- LaNiAuGa$_{2}$ [P4/nmm, #129]: r²SCAN average Bader volume of La 21.6 Å3, average Bader volume of Ni 16.9 Å3, average Bader volume of Au 23.1 Å3, average Bader volume of Ga 16.7 Å3
- Pd$_{9}$CuAu$_{2}$ [P4/mmm, #123]: r²SCAN average Bader volume of Pd 15.1 Å3, average Bader volume of Cu 11.2 Å3, average Bader volume of Au 17.1 Å3
- Y$_{7}$NiS$_{5}$ [Cmcm, #63]: r²SCAN average Bader volume of Y 17.2 Å3, average Bader volume of Ni 35.5 Å3, average Bader volume of S 26.8 Å3
- Y$_{2}$Ni$_{7}$Zn$_{3}$ [P2/m, #10]: r²SCAN average Bader volume of Y 14.7 Å3, average Bader volume of Ni 13.9 Å3, average Bader volume of Zn 13.9 Å3
- Zr$_{5}$Sb$_{3}$ [P6$_{3}$/mcm, #193]: r²SCAN average Bader volume of Zr 18.1 Å3, average Bader volume of Sb 30.0 Å3
- tetragonal Sc2Ru5ZnB2 [#127]: r²SCAN average Bader volume of Sc 9.7 Å3, average Bader volume of Ru 16.8 Å3, average Bader volume of Zn 11.8 Å3, average Bader volume of B 7.7 Å3
- La$_{2}$MgPd$_{3}$Al$_{4}$ [P$\bar{4}$m2, #115]: r²SCAN average Bader volume of La 22.9 Å3, average Bader volume of Mg 7.1 Å3, average Bader volume of Pd 31.0 Å3, average Bader volume of Al 15.1 Å3
- CuHf$_{4}$N$_{3}$ [R$\bar{3}$m, #166]: r²SCAN average Bader volume of Cu 19.9 Å3, average Bader volume of Hf 12.4 Å3, average Bader volume of N 12.0 Å3
- Y$_{3}$NiAl$_{3}$Sn$_{2}$ [P$\bar{6}$2m, #189]: r²SCAN average Bader volume of Y 16.5 Å3, average Bader volume of Ni 23.1 Å3, average Bader volume of Al 16.8 Å3, average Bader volume of Sn 35.1 Å3
- La$_{3}$RhIr$_{2}$Sn$_{3}$ [P$\bar{6}$2m, #189]: r²SCAN average Bader volume of La 21.0 Å3, average Bader volume of Rh 21.6 Å3, average Bader volume of Ir 27.0 Å3, average Bader volume of Sn 22.9 Å3
- TiGe$_{2}$O$_{6}$ [C2/c, #15]: r²SCAN average Bader volume of Ti 7.1 Å3, average Bader volume of Ge 7.5 Å3, average Bader volume of O 15.5 Å3
- ScTiCo [P$\bar{6}$2m, #189]: r²SCAN average Bader volume of Sc 11.7 Å3, average Bader volume of Ti 12.9 Å3, average Bader volume of Co 24.6 Å3
- In$_{3}$SbS$_{6}$ [P2$_{1}$/m, #11]: r2SCAN+rVV10 average Bader volume of In 16.2 Å3, average Bader volume of Sb 20.3 Å3, average Bader volume of S 26.8 Å3
- NiPdPtAl [I$\bar{4}$m2, #119]: r²SCAN average Bader volume of Ni 10.5 Å3, average Bader volume of Pd 17.0 Å3, average Bader volume of Pt 21.1 Å3, average Bader volume of Al 5.3 Å3
- Sn3Br5F [C2/m]: r2SCAN+rVV10 average Bader volume of Sn 23.7 Å3, average Bader volume of Br 38.6 Å3, average Bader volume of F 18.5 Å3
- Ba6TeSe3S2 [C2/m]: r2SCAN+rVV10 average Bader volume of Ba 28.6 Å3, average Bader volume of Te 50.9 Å3, average Bader volume of Se 43.7 Å3, average Bader volume of S 39.9 Å3
- Pt$_{2}$InAl [Pmmm, #47]: r²SCAN average Bader volume of Pt 22.0 Å3, average Bader volume of In 15.7 Å3, average Bader volume of Al 4.7 Å3
- MgPd$_{2}$PtB [P4/mmm, #123]: r²SCAN average Bader volume of Mg 6.0 Å3, average Bader volume of Pd 18.9 Å3, average Bader volume of Pt 22.4 Å3, average Bader volume of B 5.9 Å3
- Y$_{3}$Zn$_{3}$Ga$_{8}$ [Immm, #71]: r²SCAN average Bader volume of Y 16.3 Å3, average Bader volume of Zn 16.6 Å3, average Bader volume of Ga 19.5 Å3
- Y2Hf4In3N3 [C2/c]: r²SCAN average Bader volume of Y 15.6 Å3, average Bader volume of Hf 14.9 Å3, average Bader volume of In 28.3 Å3, average Bader volume of N 13.3 Å3
- Cs$_{2}$NpCl$_{4}$F$_{2}$ [I4/mmm, #139]: r2SCAN+U average Bader volume of Cs 40.2 Å3, average Bader volume of Np 17.6 Å3, average Bader volume of Cl 35.6 Å3, average Bader volume of F 20.8 Å3
- Sc$_{6}$WBi$_{2}$ [P$\bar{6}$2m, #189]: r²SCAN average Bader volume of Sc 13.8 Å3, average Bader volume of W 47.4 Å3, average Bader volume of Bi 42.2 Å3
- VCrB3 [Cmcm]: r²SCAN average Bader volume of V 7.9 Å3, average Bader volume of Cr 8.9 Å3, average Bader volume of B 7.8 Å3
- trigonal Ni2AuTe3 [#164]: r²SCAN average Bader volume of Ni 12.6 Å3, average Bader volume of Au 24.1 Å3, average Bader volume of Te 26.5 Å3
- Cu$_{3}$Au$_{2}$ [Immm, #71]: r²SCAN average Bader volume of Cu 11.4 Å3, average Bader volume of Au 18.0 Å3
- K$_{2}$NiMo$_{2}$O$_{8}$ [Cmce, #64]: r2SCAN+U average Bader volume of K 21.2 Å3, average Bader volume of Ni 8.5 Å3, average Bader volume of Mo 11.1 Å3, average Bader volume of O 17.6 Å3
- Er$_{7}$Ni$_{2}$Te$_{2}$ [Imm2, #44]: r²SCAN average Bader volume of Er 20.7 Å3, average Bader volume of Ni 29.8 Å3, average Bader volume of Te 37.1 Å3
- Eu$_{2}$Pt$_{3}$Sn$_{5}$ [Cmc2$_{1}$, #36]: r²SCAN average Bader volume of Eu 19.1 Å3, average Bader volume of Pt 25.6 Å3, average Bader volume of Sn 22.1 Å3
- TaNi$_{2}$Pd [I4/mmm, #139]: r²SCAN average Bader volume of Ta 12.8 Å3, average Bader volume of Ni 12.0 Å3, average Bader volume of Pd 15.6 Å3
- NpBr$_{4}$F [I4/m, #87]: r2SCAN+rVV10 average Bader volume of Np 17.8 Å3, average Bader volume of Br 38.8 Å3, average Bader volume of F 16.1 Å3
- C$_{10}$H$_{4}$N$_{2}$S$_{6}$ [P$\bar{1}$, #2]: r2SCAN+rVV10 average Bader volume of C 9.5 Å3, average Bader volume of H 5.8 Å3, average Bader volume of N 21.1 Å3, average Bader volume of S 24.0 Å3
- C$_{10}$H$_{10}$BrF$_{6}$N$_{2}$P [P2$_{1}$/c, #14]: r2SCAN+rVV10 average Bader volume of C 10.8 Å3, average Bader volume of H 5.9 Å3, average Bader volume of P 2.1 Å3, average Bader volume of N 12.4 Å3, average Bader volume of Br 32.0 Å3, average Bader volume of F 14.7 Å3